Simulation summary

[DFT (PBEsol)] MgZnSe2 (P3m1): C13 = 37.18 GPa, C33 = 95.67 GPa, C44 = 15.45 GPa, Poisson's ratio (Voigt–Reuss–Hill average) = 0.344, longitudinal sound velocity vl (polycrystalline) = 4.362 km s⁻¹, transverse acoustic velocity vT in polycrystalline form = 2.125 km s⁻¹